Calculated properties

formula & symmetry & functional & result \\
\hline
YNiRhGa₂ & P4/nmm, #129 & r²SCAN & mean Bader charge on yttrium atoms 1.79 e; mean Bader charge on nickel atoms -0.82 e; mean Bader charge on rhodium atoms -0.93 e; mean Bader charge on gallium atoms -0.02 e \\
SrPtAl & P4/nmm, #129 & r²SCAN & mean Bader charge on strontium atoms 1.31 e; mean Bader charge on platinum atoms -3.10 e; mean Bader charge on aluminum atoms 1.79 e \\
KGaP2O7 & P21/c & r²SCAN & mean Bader charge on potassium atoms 0.90 e; mean Bader charge on gallium atoms 2.16 e; mean Bader charge on phosphorus atoms 3.89 e; mean Bader charge on oxygen atoms -1.55 e \\
MgSn & C2/m, #12 & r²SCAN & mean Bader charge on magnesium atoms 1.49 e; mean Bader charge on tin atoms -1.49 e \\
SmCd₂ & P6/mmm, #191 & r²SCAN & mean Bader charge on samarium atoms 1.35 e; mean Bader charge on cadmium atoms -0.68 e \\
Pd4SnSb & Pnma & r²SCAN & mean Bader charge on palladium atoms -0.30 e; mean Bader charge on tin atoms 0.67 e; mean Bader charge on antimony atoms 0.51 e \\
Cu(BF4)F & P4/n & r2SCAN+U & mean Bader charge on copper atoms 1.53 e; mean Bader charge on boron atoms 2.52 e; mean Bader charge on fluorine atoms -0.81 e \\
NbVS₄ & Pm, #6 & r2SCAN+rVV10 & mean Bader charge on niobium atoms 1.81 e; mean Bader charge on vanadium atoms 1.48 e; mean Bader charge on sulfur atoms -0.82 e \\